amorphous ternary oxide containing indium and zinc in a mole ratio of 1 to 2, O atom (neighbours Zn at 2.02 Å (which has 4 O), Zn at 2.02 Å (4 O), Zn at 2.05 Å (4 O), In at 2.15 Å (5 O); 1.66 Å from the defect) at an O vacancy (charge +2; the missing O was bonded to 1 In and 3 Zn; nearest metals Zn at 1.8 Å, In at 2.5 Å, Zn at 2.5 Å, Zn at 2.6 Å and In at 3.3 Å)
functional: LAK on r2SCAN geometries
remark: such values missed their lab check; a learned potential made the glass; includes a lasting rearrangement of the glass
nuclear quadrupole coupling constant C_Q of ¹⁷O: -2.75 MHz
asymmetry parameter η of the electric field gradient tensor: 0.63

amorphous ternary oxide containing indium and gallium in a mole ratio of 3 to 1, O atom (bonded to 3 In; 3.05 Å from the defect) at interstitial H (charge +1; as a hydroxyl; nearest metals Ga at 2.4 Å, In at 2.6 Å, In at 2.7 Å, In at 3.4 Å and In at 3.6 Å)
functional: DFT (r2SCAN)
remark: such values missed their lab check; a learned potential made the glass
nuclear quadrupole coupling constant C_Q of ¹⁷O: 4.49 MHz
asymmetry parameter η of the electric field gradient tensor: 0.36

amorphous In-Ga-Zn-O (In:Ga:Zn = 3:2:1), O atom (bonded to 2 In and 1 Ga; 2.89 Å from the defect) at an O vacancy holding one H (charge -1; as H on metal; the missing O was bonded to 2 In and 1 Ga; nearest metals Ga at 1.9 Å, In at 2.3 Å, In at 2.3 Å, In at 3.3 Å and In at 3.5 Å)
functional: LAK on r2SCAN geometries
remark: such values missed their lab check; a learned potential made the glass; it may ionize in a larger cell; metals trap two of the electrons, and in HSE06 such forms are almost never as stable as charge +1
nuclear quadrupole coupling constant C_Q of ¹⁷O: 4.51 MHz

amorphous ternary oxide containing indium and gallium in a mole ratio of 1 to 5, O atom (bonded to 2 Ga; 3.01 Å from the defect) at interstitial H (charge -1; as H on metal; nearest metals Ga at 1.9 Å, In at 1.9 Å, Ga at 3.0 Å, Ga at 3.2 Å and Ga at 3.5 Å)
functional: HSE06 on r2SCAN geometries
remark: such values missed their lab check; a learned potential made the glass; usually not the lowest form at this charge
nuclear quadrupole coupling constant C_Q of ¹⁷O: 5.22 MHz

amorphous-phase InGaZnO4, O atom (bonded to 3 In and 1 Zn; 3.49 Å from the defect) at an O vacancy holding one H (charge -1; as H on metal; the missing O was bonded to 1 In and 2 Ga; nearest metals Ga at 1.7 Å, Ga at 1.8 Å, In at 2.4 Å, Zn at 2.8 Å and Zn at 3.2 Å)
functional: HSE06 on r2SCAN geometries
remark: such values missed their lab check; a learned potential made the glass; metals trap two of the electrons, and in HSE06 such forms are almost never as stable as charge +1
nuclear quadrupole coupling constant C_Q of ¹⁷O: -2.42 MHz

amorphous In-Ga oxide (In:Ga = 1:2), O atom (bonded to 1 In and 2 Ga at 1.85 to 2.13 Å), defect-free, quenched sample 6
functional: LAK on r2SCAN geometries
remark: such values missed their lab check; a learned potential made the glass
nuclear quadrupole coupling constant C_Q of ¹⁷O: 4.53 MHz

amorphous ternary oxide containing indium and gallium in a mole ratio of 1 to 1, O atom (bonded to 2 In and 2 Ga; 3.94 Å from the defect) at interstitial H (charge +1; as a hydroxyl; nearest metals Ga at 2.5 Å, In at 2.6 Å, Ga at 2.6 Å, Ga at 2.7 Å and In at 2.8 Å)
functional: HSE06 on r2SCAN geometries
remark: such values missed their lab check; a learned potential made the glass; includes a lasting rearrangement of the glass
nuclear quadrupole coupling constant C_Q of ¹⁷O: -3.34 MHz

amorphous ternary oxide containing gallium and zinc in a mole ratio of 1 to 1, O atom (neighbours Zn at 1.89 Å (which has 3 O), Zn at 1.91 Å (3 O), Zn at 1.95 Å (4 O), Zn at 2.13 Å (4 O); 2.73 Å from the defect) at an O vacancy (charge +2; the missing O was bonded to 1 Ga and 2 Zn; nearest metals Ga at 2.3 Å, Zn at 2.4 Å, Zn at 2.9 Å, Ga at 2.9 Å and Ga at 3.1 Å)
functional: DFT (r2SCAN)
remark: such values missed their lab check; a learned potential made the glass; the sign means little, as η is near 1
nuclear quadrupole coupling constant C_Q of ¹⁷O: 2.39 MHz
asymmetry parameter η of the electric field gradient tensor: 0.94

amorphous In-Ga-Zn oxide (In:Ga:Zn = 1:3:2), O atom (bonded to 2 Ga and 1 Zn; 2.49 Å from the defect) at an O vacancy with one H 3.9 Å away (charge -1; as H on metal; the missing O was bonded to 2 Ga and 1 Zn; the metals nearest to the vacant site are Zn at 1.2 Å, Ga at 1.8 Å, Ga at 2.2 Å, Zn at 3.1 Å and Zn at 3.6 Å)
functional: LAK on r2SCAN geometries
remark: such values missed their lab check; a learned potential made the glass; metals trap two of the electrons, and in HSE06 such forms are almost never as stable as charge +1; includes a lasting rearrangement of the glass
nuclear quadrupole coupling constant C_Q of ¹⁷O: 5.57 MHz

amorphous In-Ga-Zn-O (In:Ga:Zn = 2:1:3), O atom (bonded to 2 Ga and 2 Zn; 2.83 Å from the defect) at an O vacancy (charge 0; the missing O was bonded to 1 In, 1 Ga and 1 Zn; nearest metals Ga at 1.7 Å, Zn at 1.7 Å, In at 2.2 Å, In at 3.0 Å and Zn at 3.3 Å)
functional: LAK on r2SCAN geometries
remark: such values missed their lab check; a learned potential made the glass
nuclear quadrupole coupling constant C_Q of ¹⁷O: 1.60 MHz

amorphous In-Ga-Zn-O (In:Ga:Zn = 5:1:6), O atom (bonded to 1 In, 1 Ga and 2 Zn; 2.72 Å from the defect) at an O vacancy (charge 0; the missing O was bonded to 1 In, 1 Ga and 2 Zn; nearest metals Ga at 1.4 Å, Zn at 1.6 Å, Zn at 1.7 Å, In at 2.7 Å and Zn at 3.3 Å)
functional: HSE06 on r2SCAN geometries
remark: such values missed their lab check; a learned potential made the glass; the sign means little, as η is near 1
nuclear quadrupole coupling constant C_Q of ¹⁷O: 2.44 MHz

amorphous-phase Ga2O3, O atom (bonded to 3 Ga; 3.53 Å from the defect) at interstitial H (charge -1; as H on metal; nearest metals Ga at 1.7 Å, Ga at 1.9 Å, Ga at 2.8 Å, Ga at 3.2 Å and Ga at 3.3 Å)
functional: LAK on r2SCAN geometries
remark: such values missed their lab check; a learned potential made the glass; usually not the lowest form at this charge
nuclear quadrupole coupling constant C_Q of ¹⁷O: 5.97 MHz

amorphous In-Ga-Zn oxide (In:Ga:Zn = 10:1:1), O atom (bonded to 3 In and 1 Zn; 3.29 Å from the defect) at an O vacancy holding one H (charge -1; as H on metal; the missing O was bonded to 4 In; nearest metals In at 2.0 Å, In at 2.5 Å, In at 2.5 Å, Ga at 2.7 Å and In at 3.2 Å)
functional: DFT (r2SCAN)
remark: such values missed their lab check; a learned potential made the glass; it may ionize in a larger cell; metals trap two of the electrons, and in HSE06 such forms are almost never as stable as charge +1; includes a lasting rearrangement of the glass; the sign means little, as η is near 1
nuclear quadrupole coupling constant C_Q of ¹⁷O: -2.06 MHz
asymmetry parameter η of the electric field gradient tensor: 0.93

amorphous ternary oxide containing gallium and zinc in a mole ratio of 2 to 1, O atom (bonded to 1 Ga and 2 Zn; 2.50 Å from the defect) at interstitial H (charge -1; as H on metal; nearest metals Ga at 1.7 Å, Zn at 1.8 Å, Ga at 2.2 Å, Zn at 3.0 Å and Ga at 3.1 Å)
functional: HSE06 on r2SCAN geometries
remark: such values missed their lab check; a learned potential made the glass; usually not the lowest form at this charge; the sign means little, as η is near 1
nuclear quadrupole coupling constant C_Q of ¹⁷O: -5.06 MHz

amorphous In-Zn oxide (In:Zn = 2:1), O atom (bonded to 3 In and 1 Zn at 2.01 to 2.30 Å), defect-free, quenched sample 4
functional: r2SCAN with semicore states
remark: such values missed their lab check; a learned potential made the glass
nuclear quadrupole coupling constant C_Q of ¹⁷O: 3.06 MHz

amorphous ternary oxide containing indium and zinc in a mole ratio of 1 to 3, O atom (bonded to 1 In and 3 Zn; 3.22 Å from the defect) at interstitial H (charge -1; as a hydroxyl; nearest metals Zn at 2.2 Å, Zn at 2.4 Å, Zn at 2.5 Å, Zn at 2.5 Å and Zn at 2.6 Å)
functional: HSE06 on r2SCAN geometries
remark: such values missed their lab check; a learned potential made the glass; it may ionize in a larger cell; metals trap two of the electrons, and in HSE06 such forms are almost never as stable as charge +1
nuclear quadrupole coupling constant C_Q of ¹⁷O: -1.73 MHz

amorphous In-Ga oxide (In:Ga = 2:1), O atom (bonded to 3 In and 1 Ga; 2.56 Å from the defect) at an O vacancy (charge 0; the missing O was bonded to 2 In and 1 Ga; nearest metals Ga at 1.7 Å, In at 1.9 Å, In at 2.4 Å, In at 3.0 Å and Ga at 3.1 Å)
functional: LAK on r2SCAN geometries
remark: such values missed their lab check; a learned potential made the glass
nuclear quadrupole coupling constant C_Q of ¹⁷O: 1.60 MHz

amorphous In-Ga-Zn-O (In:Ga:Zn = 2:3:1), O atom (bonded to 2 Ga and 1 Zn; 2.88 Å from the defect) at interstitial H (charge -1; as H on metal; nearest metals In at 1.8 Å, Zn at 1.9 Å, Ga at 2.3 Å, In at 2.6 Å and In at 3.5 Å)
functional: HSE06 on r2SCAN geometries
remark: such values missed their lab check; a learned potential made the glass; usually not the lowest form at this charge; includes a lasting rearrangement of the glass
nuclear quadrupole coupling constant C_Q of ¹⁷O: 5.64 MHz

amorphous ternary oxide containing gallium and zinc in a mole ratio of 5 to 1, O atom (bonded to 3 Ga; 2.90 Å from the defect) at an O vacancy holding one H (charge -1; as H on metal; the missing O was bonded to 3 Ga; nearest metals Ga at 1.8 Å, Ga at 1.8 Å, Ga at 1.9 Å, Zn at 3.6 Å and Ga at 3.6 Å)
functional: HSE06 on r2SCAN geometries
remark: such values missed their lab check; a learned potential made the glass; metals trap two of the electrons
nuclear quadrupole coupling constant C_Q of ¹⁷O: 6.48 MHz

amorphous In-Ga-Zn-O (In:Ga:Zn = 1:4:1), O atom (of a hydroxyl; neighbours Ga at 2.06 Å (which has 5 O), In at 2.12 Å (5 O); H at 0.993 Å; 0.99 Å from the defect) at interstitial H (charge -1; as a hydroxyl; nearest metals Ga at 2.4 Å, In at 2.4 Å, Ga at 2.5 Å, Zn at 2.6 Å and Ga at 2.7 Å)
functional: DFT (r2SCAN)
remark: such values missed their lab check; a learned potential made the glass; metals trap two of the electrons, and in HSE06 such forms are almost never as stable as charge +1
nuclear quadrupole coupling constant C_Q of ¹⁷O: -5.06 MHz
asymmetry parameter η of the electric field gradient tensor: 0.83

amorphous ternary oxide containing indium and zinc in a mole ratio of 1 to 1, O atom (bonded to 2 In and 2 Zn at 2.00 to 2.13 Å), pristine, quenched model 6
functional: r2SCAN with semicore states
remark: such values missed their lab check; a learned potential made the glass
nuclear quadrupole coupling constant C_Q of ¹⁷O: 3.37 MHz

amorphous In-Zn oxide (In:Zn = 5:1), O atom (of a hydroxyl; neighbours In at 2.26 Å (which has 5 O), In at 2.26 Å (6 O), In at 2.30 Å (5 O); H at 1.020 Å; 1.02 Å from the defect) at interstitial H (charge +1; as a hydroxyl; nearest metals In at 2.6 Å, In at 2.6 Å, In at 2.6 Å, In at 2.8 Å and Zn at 2.8 Å)
functional: LAK on r2SCAN geometries
remark: such values missed their lab check; a learned potential made the glass; includes a lasting rearrangement of the glass; the sign means little, as η is near 1
nuclear quadrupole coupling constant C_Q of ¹⁷O: -3.84 MHz
asymmetry parameter η of the electric field gradient tensor: 0.79

amorphous ternary oxide containing gallium and zinc in a mole ratio of 1 to 5, O atom (bonded to 1 Ga and 3 Zn; 3.01 Å from the defect) at an O vacancy (charge +2; the missing O was bonded to 1 Ga and 2 Zn; nearest metals Zn at 2.2 Å, Zn at 2.3 Å, Ga at 2.7 Å, Ga at 3.1 Å and Zn at 3.3 Å)
functional: DFT (r2SCAN)
remark: such values missed their lab check; a learned potential made the glass; includes a lasting rearrangement of the glass
nuclear quadrupole coupling constant C_Q of ¹⁷O: -1.89 MHz
asymmetry parameter η of the electric field gradient tensor: 0.88

amorphous In-Ga-Zn oxide (In:Ga:Zn = 1:2:1), O atom (bonded to 2 In and 1 Ga; 3.65 Å from the defect) at an O vacancy (charge 0; the missing O was bonded to 1 In and 2 Ga; nearest metals Ga at 1.6 Å, In at 1.9 Å, Ga at 2.4 Å, Zn at 2.8 Å and In at 3.6 Å)
functional: DFT (r2SCAN)
remark: such values missed their lab check; a learned potential made the glass
nuclear quadrupole coupling constant C_Q of ¹⁷O: 5.54 MHz
asymmetry parameter η of the electric field gradient tensor: 0.32

amorphous Ga-Zn oxide (Ga:Zn = 1:2), O atom (bonded to 3 Ga; 3.62 Å from the defect) at an O vacancy (charge +2; the missing O was bonded to 1 Ga and 2 Zn; nearest metals Zn at 2.0 Å, Ga at 2.0 Å, Zn at 2.2 Å, Ga at 3.2 Å and Zn at 3.2 Å)
functional: LAK on r2SCAN geometries
remark: such values missed their lab check; a learned potential made the glass; includes a lasting rearrangement of the glass
nuclear quadrupole coupling constant C_Q of ¹⁷O: 4.93 MHz

amorphous In-Ga-Zn-O (In:Ga:Zn = 3:1:1), O atom (bonded to 4 In; 3.47 Å from the defect) at an O vacancy holding one H (charge +1; as H on metal; the missing O was bonded to 2 In and 2 Zn; nearest metals Zn at 1.7 Å, Zn at 1.8 Å, In at 2.5 Å, In at 2.7 Å and Zn at 3.6 Å)
functional: HSE06 on r2SCAN geometries
remark: such values missed their lab check; a learned potential made the glass
nuclear quadrupole coupling constant C_Q of ¹⁷O: 3.91 MHz

amorphous In-Zn oxide (In:Zn = 1:5), O atom (of a hydroxyl; neighbours Zn at 2.06 Å (which has 4 O), Zn at 2.14 Å (5 O), Zn at 2.15 Å (4 O); H at 0.976 Å; 0.98 Å from the defect) at interstitial H (charge -1; as a hydroxyl; nearest metals Zn at 2.4 Å, Zn at 2.5 Å, Zn at 2.7 Å, Zn at 2.8 Å and In at 2.8 Å)
functional: HSE06 on r2SCAN geometries
remark: such values missed their lab check; a learned potential made the glass; it may ionize in a larger cell; metals trap two of the electrons, and in HSE06 such forms are almost never as stable as charge +1; includes a lasting rearrangement of the glass
nuclear quadrupole coupling constant C_Q of ¹⁷O: -6.06 MHz
asymmetry parameter η of the electric field gradient tensor: 0.46

amorphous In-Ga-Zn-O (In:Ga:Zn = 1:3:6), O atom (bonded to 1 Ga and 3 Zn; 2.59 Å from the defect) at an O vacancy with one H 2.3 Å away (charge -1; as H on metal; the missing O was bonded to 1 Ga and 3 Zn; the metals nearest to the vacant site are Ga at 1.5 Å, Zn at 1.7 Å, Zn at 1.7 Å, Zn at 2.6 Å and In at 3.4 Å)
functional: LAK on r2SCAN geometries
remark: such values missed their lab check; a learned potential made the glass; metals trap two of the electrons, and in HSE06 such forms are almost never as stable as charge +1
nuclear quadrupole coupling constant C_Q of ¹⁷O: -2.38 MHz

amorphous In-Ga-Zn-O (In:Ga:Zn = 2:1:2), O atom (bonded to 2 In, 1 Ga and 1 Zn; 3.91 Å from the defect) at interstitial H (charge -1; as H on metal; nearest metals Zn at 1.7 Å, Zn at 1.7 Å, In at 3.2 Å, In at 3.2 Å and Zn at 3.5 Å)
functional: DFT (r2SCAN)
remark: such values missed their lab check; a learned potential made the glass; usually not the lowest form at this charge
nuclear quadrupole coupling constant C_Q of ¹⁷O: -3.66 MHz
asymmetry parameter η of the electric field gradient tensor: 0.58

amorphous In-Ga-Zn-O (In:Ga:Zn = 2:1:1), O atom (neighbours Zn at 1.93 Å (which has 4 O), In at 2.09 Å (6 O), In at 2.13 Å (5 O); 2.51 Å from the defect) at an O vacancy with one H 2.6 Å away (charge -1; as H on metal; the missing O was bonded to 2 In and 2 Zn; the metals nearest to the vacant site are Zn at 1.6 Å, In at 1.9 Å, In at 2.1 Å, Zn at 2.5 Å and Zn at 3.5 Å)
functional: HSE06 on r2SCAN geometries
remark: such values missed their lab check; a learned potential made the glass; metals trap two of the electrons, and in HSE06 such forms are almost never as stable as charge +1
nuclear quadrupole coupling constant C_Q of ¹⁷O: 4.52 MHz
asymmetry parameter η of the electric field gradient tensor: 0.27

amorphous-phase In2O3, O atom (bonded to 3 In at 2.03 to 2.09 Å), pristine, quenched model 7
functional: r2SCAN with semicore states
remark: such values missed their lab check; a learned potential made the glass; the sign means little, as η is near 1
nuclear quadrupole coupling constant C_Q of ¹⁷O: 4.54 MHz

amorphous In-Ga-Zn oxide (In:Ga:Zn = 3:1:2), O atom (bonded to 1 In, 1 Ga and 1 Zn; to 1 In, 1 Ga and 2 Zn without the defect; 2.91 Å from the defect) at an O vacancy holding two H (charge +2; as one H on metal and a hydroxyl; the missing O was bonded to 1 In and 2 Zn; nearest metals Zn at 1.9 Å, Zn at 2.0 Å, In at 2.1 Å, In at 3.3 Å and Ga at 3.4 Å)
functional: HSE06 on r2SCAN geometries
remark: such values missed their lab check; a learned potential made the glass
nuclear quadrupole coupling constant C_Q of ¹⁷O: 4.69 MHz